DFT results

## hydroxylated α-Al2O3(0001) surface with 15.3 bridging OH groups per nm², C atom (bonded to H, 2 C and La; one of 15 alike) of intact adsorbed LaCp3, coverage 0.73 per nm²
r2SCAN on r2SCAN+rVV10 geometries results
C Bader charge (ground state): -0.20 e
range of initial-state C 1s core-level shifts among like atoms (max − min): 0.15 eV